Computed values

crystal & space group & system & functional & remark & result \\
\hline
Li$_2$B$_2$ZrO$_6$ & R$\bar{3}$m, rhombohedral & - & r2SCAN & - & hole effective mass m$_h$* harmonically averaged over directions 1.668 m_0 \\
ZnTlAlSe$_3$Te & P1, triclinic & -1% biaxial strain in the (001) plane & HSE06 & - & theoretical band gap 1.34 eV \\
KB2TaO6 & R-3 & - & SevenNet-l3i5 (machine-learned potential) & - & mean atomic volume 13.2 Å^3/atom \\
InGaAl3As5 & R3m & - & r2SCAN+rVV10 & - & hole effective mass m$_h$* harmonically averaged over directions 0.235 m_0 \\
Ba$_2$AgGa intermetallic & R3m, rhombohedral & - & PBEsol & - & elastic modulus C$_{33}$ 11.41 GPa; elastic modulus C$_{44}$ 3.80 GPa; ν (Hill average) 0.296; polycrystalline longitudinal elastic wave velocity v$_l$ 2.201 km/s; transverse elastic wave velocity in the polycrystal 1.185 km/s; Debye temperature (elastic) 116.1 K \\
zincblende magnesium selenide & - & +3% biaxial strain in the (110) plane, other dimensions held & PBEsol & - & E$_{strained}$ − E$_{unstrained}$ 14.86 meV atom⁻¹; mean biaxial stress (tension positive) 2.905 GPa \\
Tl$_2$MnCl$_5$Br & I4mm, tetragonal & - & PBEsol & - & heat of formation -0.99 eV atom⁻¹ \\
CaAgMgSi2 & I-4m2 & - & LDA & - & lowest zone-center optical phonon frequency (negative if imaginary) 122.5 cm⁻¹ \\
aluminium orthovanadate (AlVO$_4$) & Cmcm, orthorhombic & - & TASK & doubtful & m$_e$* 2.57 m_0 \\
Sn$_2$SiS$_2$Se$_4$ & P3m1, trigonal & - & LDA & doubtful: differences from other cells or methods may come from unequal k-meshes, smearings or other settings & lowest zone-center optical phonon frequency (negative if imaginary) 21.71 cm⁻¹ \\
AcCuSeO$_6$ & P312, trigonal & - & r2SCAN & doubtful: two programs disagree under PBEsol & largest atomic spin magnetic moment 1.009 Bohr magnetons \\
PbZnSeTe & Cc, monoclinic & - & PET-OMAD-S (machine-learned potential) & - & lowest zone-center optical phonon frequency (negative if imaginary) 33.33 cm⁻¹ \\
Mg$_3$Pt$_6$CoNi$_2$ intermetallic & C2/m, monoclinic & - & PBEsol & - & DOS within ~0.4 eV of E$_F$ 0.840 states/eV per atom; near-E$_F$ spin polarization -32.00 %; largest atomic spin magnetic moment 1.865 Bohr magnetons \\
RbK2ScCl6 & R-3 & +1% uniaxial strain along [11-20] & PBEsol & without LO-TO splitting & highest phonon wavenumber at q = 0 (without LO–TO splitting) 282 cm⁻¹ \\
SrH$_2$CaO$_2$BrCl & Cm, monoclinic & - & r2SCAN & doubtful: two programs disagree under PBEsol & average nearest-neighbor distance at the 3-coordinate Ca site 2.329 angstrom \\
In$_3$Ga$_2$As$_4$Bi & R3m, rhombohedral & - & PBEsol & - & elastic modulus C$_{33}$ 96.87 GPa; elastic modulus C$_{44}$ 17.70 GPa; ν (Hill average) 0.320; polycrystalline longitudinal elastic wave velocity v$_l$ 3.701 km/s; transverse elastic wave velocity in the polycrystal 1.904 km/s; Debye temperature (elastic) 209.9 K \\
Hf$_4$ZnGeC$_2$ & P$\bar{6}$m2, hexagonal & on the lattice of Hf4AuGeC2 & r2SCAN & doubtful: the average over energy may be far from the value at the Fermi level itself, and can even change the other way & DOS within ~0.2 eV of E$_F$ 0.376 states/eV per atom \\
SrPt$_3$Ga$_2$ intermetallic & P6/mmm, hexagonal & - & HSE06 & - & theoretical band gap 0.00 eV \\
Bi$_4$SSe$_3$Te$_2$ & R3m, rhombohedral & - & rVV10 & - & heat of formation -0.33 eV atom⁻¹ \\
TlNbOBr$_4$ & C2, monoclinic & +5.4% shear strain between [010] and [100] & SCAN0 & - & theoretical band gap 2.74 eV \\
MoP & P-6m2 & -2% biaxial strain in the (11-20) plane & PBEsol+DMFT & - & largest paramagnetic-state d-shell local moment at long times 0.068 Bohr magnetons; largest instantaneous d-shell magnetic moment 1.709 Bohr magnetons; quasiparticle mass renormalisation 1.089 \\
MgAg$_2$Al$_2$ intermetallic & C2/m, monoclinic & +3.6% biaxial strain in the (001) plane & r2SCAN & - & maximum distance from Ag to its first-shell neighbors 3.222 angstrom \\
magnesium vanadium chloride (MgV$_2$Cl$_6$) & C2/m, monoclinic & - & optPBE-vdW & not the ground state; doubtful & hole effective mass m$_h$* harmonically averaged over directions 5.814 m_0 \\
GaAlS$_2$Se & Cm, monoclinic & - & rVV10 & without LO-TO splitting & highest phonon wavenumber at q = 0 (without LO–TO splitting) 472 cm⁻¹ \\